When Pt2TeSe3 [P2/m, no. 10] (under biaxial strain of -1% in the (001) plane) is calculated with r2SCAN+D3(BJ) (remark: doubtful), the density of states within about 0.4 eV of the Fermi level is 0.222 states/eV per atom.

When W2GeSiO8 [P3m1] is calculated with PW91 (remark: doubtful), the density of states within about 0.4 eV of the Fermi level is 0.267 states/eV per atom.

We ran vdW-DF-cx on PbRuO4 [Cmmm, no. 65] and found that its density of states within about 0.4 eV of the Fermi level is 0.532 states/eV per atom and its largest spin moment on one atom is 1.117 μB.

We ran PBEsol on Al4Ta3C6 [R-3m, no. 166] and found that its density of states within about 0.4 eV of the Fermi level is 0.213 states/eV per atom, its shear modulus (Hill average) is 148.0 GPa, its Young's modulus (Hill average) is 366.3 GPa, its elastic constant C11 is 438.2 GPa, its elastic constant C12 is 150.1 GPa and its elastic constant C13 is 122.7 GPa.

When Pt4GeSi3 [P21/m, no. 11] (pressurized to 10 GPa) is calculated with PBE, the density of states within about 0.4 eV of the Fermi level is 0.167 states/eV per atom.

When Cu4GeSiO8 [I-4] is calculated with PBEsol, the density of states within about 0.4 eV of the Fermi level is 0.693 states/eV per atom, the spin polarisation near the Fermi level is -36.59 % and the largest spin moment on one atom is 0.465 μB.

We ran PBEsol on CrN [I4/mmm, no. 139] (remark: doubtful) and found that its density of states within about 0.4 eV of the Fermi level is 0.637 states/eV per atom.

When Fe2AlO4 spinel [Fd-3m] is calculated with PBE, the density of states within about 0.4 eV of the Fermi level is 0.427 states/eV per atom, the spin polarisation near the Fermi level is -80.28 % and the largest spin moment on one atom is 3.836 μB.